DFT results

Within r²SCAN, monoclinic ordered Sn0.5Ge0.5S0.75Se0.25 in Cm (biaxially strained by +1% in the (001) plane) (remark: doubtful: it relaxed to a cell whose proportions differ from the given one's by over 8%) is found to have a softest optical mode frequency at q = 0 (negative if unstable) of 55.51 cm^-1. tetragonal HfNbCN in I41md was studied in HSE, where its softest optical mode frequency at q = 0 (negative if unstable) equals 157.5 cm^-1.